Computed values

- NaAg2Cl3 (space group I4/mmm), (100) surface, 7.8 Å film: HISS computed band gap 3.86 eV
- La₂AgCu₃ (space group Fmmm), Pd substitutional on Ag (PdAg), 1 of 6 replaced: r2SCAN+rVV10 density of states within about 0.4 eV of the Fermi level 0.634 states/eV per atom
- Hf4GaAsN2 (space group P-6m2), neutral Ga-on-Hf antisite (site 2 of 2), 32-atom cell, from the pure elements: r²SCAN formation energy 3.08 eV
- ordered Ba₀.₃₇₅Ca₀.₁₂₅Sr₀.₅Cd (space group R3m): GGA-PBEsol elastic constant C33 11.85 GPa, elastic constant C44 8.12 GPa, highest zone-centre vibration of the computed cell 145.5 cm⁻¹, energy of mixing from BaSrCd2 and CaSrCd2 in the R3m structure 3.278 meV/atom, Poisson's ratio (Hill average) 0.249, longitudinal speed of sound in a polycrystal 2.480 km/s